Computed values

[DFT-HSE06] monoclinic AlB3P4 in Cm: calculated band gap = 1.24 eV
[DFT-r2SCAN] rhombohedral AuRhS2 in R-3m: calculated band gap = 0.92 eV